Formula & Symmetry & Functional & Result \\
\hline
ZrCo2Sn2 & Pmmn & r2SCAN & electron occupation of the 5p subshell per tin atom 2.8; tin 5p band centre (filled states only, Fermi level at zero) -3.47 eV \\
Rb₃LiHg₂F₉ & P3̄m1 & r2SCAN & electron occupation of the 4p subshell per rubidium atom 6.0; rubidium 4p band centre (filled states only, Fermi level at zero) -8.24 eV; electron occupation of the 5d subshell per mercury atom 9.7; mercury 5d band centre (filled states only, Fermi level at zero) -4.82 eV; electron occupation of the 2p subshell per fluorine atom 5.7; fluorine 2p band centre (filled states only, Fermi level at zero) -2.44 eV \\
Ti4V3Ni5 & Amm2 & r2SCAN & electron occupation of the 3d subshell per titanium atom 2.9; titanium 3d band centre (filled states only, Fermi level at zero) -1.69 eV; electron occupation of the 3d subshell per vanadium atom 4.0; vanadium 3d band centre (filled states only, Fermi level at zero) -1.89 eV; electron occupation of the 3d subshell per nickel atom 8.8; nickel 3d band centre (filled states only, Fermi level at zero) -2.68 eV \\
Ni₂B & C2/m & r2SCAN & electron occupation of the 3d subshell per nickel atom 8.8; nickel 3d band centre (filled states only, Fermi level at zero) -2.21 eV; electron occupation of the 2p subshell per boron atom 2.7; boron 2p band centre (filled states only, Fermi level at zero) -5.82 eV \\
CaZnOSe & Pnma & r2SCAN & electron occupation of the 3d subshell per zinc atom 9.9; Zn 3d-band center vs. VBM (occupied states) -5.76 eV; electron occupation of the 2p subshell per oxygen atom 5.4; O 2p-band center vs. VBM (occupied states) -2.74 eV; electron occupation of the 4p subshell per selenium atom 5.3; Se 4p-band center vs. VBM (occupied states) -1.85 eV \\
Zn₃Fe₃(AsO₄)₄ & P2₁/c & r2SCAN+U & electron occupation of the 3d subshell per zinc atom 9.9; Zn 3d-band center vs. VBM (occupied states) -5.57 eV; electron occupation of the 3d subshell per iron atom 6.1; Fe 3d-band center vs. VBM (occupied states) -3.58 eV; electron occupation of the 4s subshell per arsenic atom 0.5; As 4s-band center vs. VBM (occupied states) -10.28 eV \\
La₂ScAlO₆ & P2₁/c & r2SCAN & electron occupation of the 3p subshell per aluminum atom 0.6; Al 3p-band center vs. VBM (occupied states) -3.33 eV; electron occupation of the 2p subshell per oxygen atom 4.9; O 2p-band center vs. VBM (occupied states) -1.80 eV \\
Cs₃Pu₂ZrSe₆ & C2/m & r2SCAN+rVV10 & electron occupation of the 5p subshell per cesium atom 5.9; cesium 5p band centre (filled states only, Fermi level at zero) -10.25 eV; electron occupation of the 6d subshell per plutonium atom 1.9; electron occupation of the 5f subshell per plutonium atom 5.5; plutonium 5f band centre (filled states only, Fermi level at zero) -0.99 eV; electron occupation of the 4d subshell per zirconium atom 2.6 \\
urusovite CuAlO(AsO₄) & - & r2SCAN & electron occupation of the 4p subshell per arsenic atom 1.2; As 4p-band center vs. VBM (occupied states) -5.66 eV; electron occupation of the 2p subshell per oxygen atom 5.1; O 2p-band center vs. VBM (occupied states) -3.29 eV \\
Ti₂WGe₂ & P4/mbm & r2SCAN & electron occupation of the 3d subshell per titanium atom 3.0; titanium 3d band centre (filled states only, Fermi level at zero) -2.25 eV; electron occupation of the 5d subshell per tungsten atom 5.1; tungsten 5d band centre (filled states only, Fermi level at zero) -2.34 eV; electron occupation of the 4s subshell per germanium atom 1.3; germanium 4s band centre (filled states only, Fermi level at zero) -9.95 eV \\
Sc₂Zr₃TaN₆ & C2/m & r2SCAN & electron occupation of the 2p subshell per nitrogen atom 4.2; nitrogen 2p band centre (filled states only, Fermi level at zero) -5.23 eV \\
LaAl₂C₂ & P3̄m1 & r2SCAN & electron occupation of the 5d subshell per lanthanum atom 2.1; electron occupation of the 4f subshell per lanthanum atom 0.2; lanthanum 4f band centre (filled states only, Fermi level at zero) -2.25 eV; electron occupation of the 3p subshell per aluminum atom 1.5; electron occupation of the 2p subshell per carbon atom 3.7; carbon 2p band centre (filled states only, Fermi level at zero) -3.32 eV \\
WFePt₆ & C2/m & r2SCAN & electron occupation of the 5d subshell per tungsten atom 4.8; tungsten 5d band centre (filled states only, Fermi level at zero) -3.82 eV; electron occupation of the 3d subshell per iron atom 6.4; iron 3d band centre (filled states only, Fermi level at zero) -4.01 eV; electron occupation of the 5d subshell per platinum atom 8.9; platinum 5d band centre (filled states only, Fermi level at zero) -3.81 eV \\
Ba₂La₃Cu₂CmO₁₀ & Amm2 & r2SCAN+U & electron occupation of the 3d subshell per copper atom 9.2; Cu 3d-band center vs. VBM (occupied states) -4.07 eV; Cm 6d orbital occupancy per atom 1.2; centre of the filled Cm 6d band with respect to the valence band maximum -2.80 eV; Cm 5f orbital occupancy per atom 7.1; centre of the filled Cm 5f band with respect to the valence band maximum -1.15 eV \\
Pd₃BiAs & Immm & r2SCAN & electron occupation of the 4d subshell per palladium atom 9.2; palladium 4d band centre (filled states only, Fermi level at zero) -3.27 eV; electron occupation of the 6s subshell per bismuth atom 1.8; bismuth 6s band centre (filled states only, Fermi level at zero) -11.07 eV; electron occupation of the 6p subshell per bismuth atom 3.1; bismuth 6p band centre (filled states only, Fermi level at zero) -3.25 eV \\
Sr₄Cr₃O₁₀ & I4/mmm & r2SCAN+U & electron occupation of the 3d subshell per chromium atom 4.0; Cr 3d-band center vs. VBM (occupied states) -3.54 eV; electron occupation of the 2p subshell per oxygen atom 5.1; O 2p-band center vs. VBM (occupied states) -3.00 eV \\